First-principles data

4-cation-layer unsupported (110) slab of anatase TiO₂ (space group I41/amd), without adsorbed species; PBEsol on r²SCAN+rVV10 geometries (remark: not checked against measurements; these methods wrongly put other TiO2 phases below rutile); energy relative to the bulk rutile (P42/mnm) phase: 764.2 meV per cation; energy of the crystal that it was cut from relative to the bulk rutile (P42/mnm) phase: -63.4 meV per cation